{"compound": "pristine Pt(111)", "system": "one impact of a neutral 4 eV Xe atom, incident at 45° from the normal, on a line that passes 1.69 Å from Pt at the top and 0.41 Å from Pt at the top, slab at 0 K, depths below the host's highest atom, negative above it", "method": "r2SCAN molecular dynamics", "remark": "one trajectory, not a mean", "projectile nearest-neighbour distance after 1.3 fs [angstrom]": 4.46, "projectile nearest-neighbour distance after 27.2 fs [angstrom]": 4.13, "projectile nearest-neighbour distance after 53.7 fs [angstrom]": 3.54, "projectile nearest-neighbour distance after 80.2 fs [angstrom]": 2.98, "projectile nearest-neighbour distance after 107.3 fs [angstrom]": 2.49, "projectile nearest-neighbour distance after 131 fs [angstrom]": 2.29}
{"compound": "bare (100) face of Si with tilted dimers in p(2×2) periodicity", "system": "one impact of a neutral 35 eV Ar atom, incident along the normal, aimed at a point 0.1 Å from the highest Si atom, on a line that passes 0.10 Å from Si at the top and 1.82 Å from Si 1.4 Å below the top, slab at 0 K, depths below the host's highest atom, negative above it", "method": "r2SCAN molecular dynamics", "remark": "one trajectory, not a mean", "projectile nearest-neighbour distance after 81.6 fs [angstrom]": 3.14, "projectile nearest-neighbour distance after 162.9 fs [angstrom]": 3.20, "projectile nearest-neighbour distance after 240 fs [angstrom]": 3.19, "projectile nearest-neighbour distance after 296.8 fs [angstrom]": 3.36, "projectile nearest-neighbour distance after 350.8 fs [angstrom]": 3.97}